An In atom (neighbours O at 2.09, 2.12, 2.13, 2.16 and 2.26 Å; H at 2.34 Å; nearest metal Ga at 3.02 Å; 2.34 Å from the defect) at an O vacancy holding one H (charge 0; as H on metal; the missing O was bonded to 2 In, 1 Ga and 1 Zn; nearest metals Ga at 1.8 Å, In at 2.0 Å, In at 2.5 Å, Zn at 2.6 Å and In at 3.2 Å) in amorphous InGaZnO4 of low density (5.53 g/cm³) was studied in HSE06 on r2SCAN geometries (remark: a learned potential made the glass; this form is never the stable one in HSE06), where its spin-up minus spin-down s-electron count in the atomic PAW sphere equals 0.002 electrons, its p contribution to the atom's net spin in its projector augmented-wave (PAW) sphere equals 0.002 electrons and its l = 2 spin population in the atom's PAW augmentation sphere equals 0.002 electrons.